Calculated properties

compound; method; remark; Si_Al–V_Al pair migration barrier along [001] [eV]; Si_Al–V_Al pair migration barrier along [1-30] [eV]; Si interstitial(cy) migration barrier along [001] [eV]; Si interstitial(cy) migration barrier along [1-30] [eV]
Si diffusion along the Σ5 (310)[001] symmetric tilt grain boundary in fcc Al; RPBE; the same calculation in r2SCAN missed its lab check; 0.40; 0.65; 0.30; 0.65